Computed values

With r²SCAN ΔSCF on r²SCAN+rVV10 geometries, we obtain for an N atom (bonded to 2 C) of intact adsorbed 1,2,4-triazole on hydroxylated monoclinic ZrO2(-111), with 4.5 bridging OH per nm² (coverage 0.75 per nm²) (remark: its lab check passed, but had no case like this) a BE(N 1s) relative to E$_{vac}$ of the surface prior to adsorption (single-line experimental calibration) of 404.16 eV.